First-principles data

## SrMgAl4 (F-43m)
DFT (r2SCAN) results
average volume per atom: 21 A^3/atom

## RuRh (P-3m1), +1% uniaxial strain along [11-20]
MACE-MPA-0 (machine-learned potential) results
strain energy per atom: 2.029 meV atom⁻¹
uniaxial tensile stress (negative in compression): 4.580 GPa

## Au6Al (R-3), under an applied pressure of 20 GPa
optB86b-vdW results
average volume per atom: 16 A^3/atom

## Sc4In3N7 (I4/mmm), at 3 GPa
mBEEF results
average volume per atom: 12 A^3/atom

## MnFeIr2Co2Pb2 (P-4m2)
DFT (r2SCAN) results
average volume per atom: 16 A^3/atom

## K2SiAsP (Ima2)
AM05 results
hole conductivity effective mass (directional harmonic mean): 0.907 m_e

## C15Bi2O15W3 (P-1), at 0.5 GPa
DD-PBE0+SOC results
computed minimum direct energy gap: 2.903 eV

## Be2Zn2STe3 (Pmm2), at 2 GPa
DFT-LDA results
electron effective mass: 0.20 m_e

## HfOS (P213), uniaxial strain ∥ [001]: -3%
DFT (PBEsol) results
strain energy per atom: 6.568 meV atom⁻¹
uniaxial tensile stress (negative in compression): -4.557 GPa

## SbAlB2P4 (P3m1)
PET-MAD-S 1.6 (machine-learned potential) results
C44: 19.26 GPa
Poisson's ratio (Voigt–Reuss–Hill average): 0.284
v_L (polycrystal): 5.626 km s⁻¹
transverse acoustic velocity v_T in polycrystalline form: 3.090 km s⁻¹
θ_D^el: 395.7 K

## Cd3PtAu2 (P4/mmm)
DFT (PBEsol) results
calculated density: 14.46 g/cm^3
mean NN distance: 2.869 angstrom
a-axis length: 3.019 angstrom
unit-cell edge length c: 11.67 angstrom
avg. NN distance at the Cd site (14 neighbors): 3.069 angstrom

## MnAlB (C2/m), +1.2% (001) biaxial strain
DFT (PBEsol) results
computed bandgap energy: 0.0 eV

## BaNa2GeSSe3 (Cm), +1% (001) biaxial strain
DFT (r2SCAN) results
computed minimum direct energy gap: 2.107 eV

## U4Te3O4 (I4/mmm)
hybrid DFT (HSE06) results
remark: doubtful
computed bandgap energy: 0.0 eV

## triclinic Mg2V2O7, +3% biaxial (001) strain at constant perpendicular cell length
PET-OMAD-S (machine-learned potential) results
strain energy per atom: 13.52 meV atom⁻¹
mean in-plane stress (negative in compression): 5.451 GPa

## CaZn2Ga (R-3m)
DFT (PBEsol) results
average volume per atom: 20 A^3/atom